Simulation summary

| formula | symmetry | theory | remark | formation energy [eV/atom] | experiment |
|---|---|---|---|---|---|
| Se1 Sn1 | F$\bar{4}$3m | rev-vdW-DF2 | - | -0.16 | Se1 Sn1 (Pnma): formation enthalpy = -88.7 kJ/mol |
| Ge1 O2 Zn1 | P4/nmm | MACE-MPA-0 (machine-learned potential) | - | -1.21 | - |
| Pb2 S1 Se1 | P3m1 | PET-OMat-S (machine-learned potential) | - | -0.48 | - |
| NbWO5 | Amm2 | vdW-DF-cx | doubtful: it includes the strain energy of another functional's geometry | -2.34 | - |
| Ge1 Pt4 Si3 | Pmc2$_1$ | rSCAN | doubtful: it includes the strain energy of another functional's geometry | -0.61 | - |
| Cd1 Sb4 | P2$_1$/c | PET-MAD-S 1.6 (machine-learned potential) | - | 0.02 | - |
| Hf2 Nb1 O8 Ti1 | P1 | SevenNet-0 (machine-learned potential) | - | -3.14 | - |
| Au3Ag3Sn2 | Amm2 | vdW-DF-cx | doubtful: it includes the strain energy of another functional's geometry | -0.06 | - |
| C2 Ge1 Sn3 | P3m1 | GGA-PBE | - | 0.78 | - |
| Al4 As3 P1 | Pmm2 | r²SCAN | doubtful: it includes the strain energy of another functional's geometry | -0.65 | - |
| Al4 As1 N3 | Pmm2 | r²SCAN | doubtful: it includes the strain energy of another functional's geometry | -1.07 | - |
| Ir1 Nb2 Si4 Zr1 | Pm | optB88-vdW | - | -0.42 | - |
| F4 K1 Mn1 Na1 | I4mm | r²SCAN | doubtful: it includes the strain energy of another functional's geometry | -2.89 | - |
| C2 Hf1 N2 Ta3 | P3m1 | RPBE | doubtful: it includes the strain energy of another functional's geometry | -0.68 | - |
| Hg1 Mg3 S3 Se1 | P3m1 | GGA-PBE | - | -1.07 | - |
| Au1 Pt1 | Pm$\bar{3}$m | GGA-PBE | - | 0.12 | - |
| O4 Si1 Zr1 | I$\bar{4}$m2 | GGA-PBEsol | - | -2.98 | O4 Si1 Zr1 (zircon, I41/amd): formation enthalpy = -2033.4 kJ/mol (298 K) |
| HfSiO4 | I41md | r²SCAN | doubtful: it includes the strain energy of another functional's geometry | -3.23 | HfSiO4 (hafnon (zircon structure), I41/amd): formation enthalpy = -2050.6 kJ/mol (298 K, drop solution calorimetry) |
| Fe5 O8 Tl1 | C2/m | PBE+U | - | -1.50 | - |
| Hf2 N5 Nb1 Ti2 | R3m | GGA-PBE | - | -1.58 | - |
| Ge3 S1 Se2 | Immm | DFT-LDA | doubtful: it includes the strain energy of another functional's geometry | -0.27 | - |
| Co3 Ge3 Pt1 Si1 | Pm | SCAN | doubtful: it includes the strain energy of another functional's geometry | -0.37 | - |
| 15R-ZnS | - | PET-OMat-S (machine-learned potential) | - | -0.82 | ZnS (F-43m): formation enthalpy = -205.98 kJ/mol (298 K, more stable of two crystalline forms) |
| Cu1 Ga8 Lu2 | P4/mmm | r²SCAN | - | -0.38 | - |